With r2SCAN, we obtain for Cu2O3Sr (#65) (T/K = 600) a κ_lat (a axis) of 5.9 W/m-K, a lattice thermal conductivity along the b axis of 4.2 W/m-K and a c-axis lattice thermal conductivity of 2.0 W/m-K.
Calculations on Mg14MnO16Zn (#47) (T/K = 300) with r²SCAN+U yield a κ_lat (a axis) of 25 W/m-K, a lattice thermal conductivity along the b axis of 25 W/m-K and a c-axis lattice thermal conductivity of 23 W/m-K.
Calculations on CdCs4F12Ni3 (#166) (T/K = 300) with r²SCAN+U yield a lattice heat conductivity of 1.7 W/m-K, a κ_L (isotopically pure) of 1.7 W/m-K, a phonon thermal conductivity for a grain size of 100 nm of 1.4 W/m-K, a lattice thermal diffusivity (D_lat) of 0.74 mm²/s, a C_V of 2.24 MJ/(m³ K) and a specific-heat-weighted anharmonic phonon linewidth in percent of frequency of 3.4.
Calculations on BaBiBO4 (P21/m) (at 600 K) with r2SCAN yield a κ_lat (a axis) of 0.75 W/m-K, a lattice thermal conductivity along the b axis of 1.9 W/m-K and a c-axis lattice thermal conductivity of 1.3 W/m-K.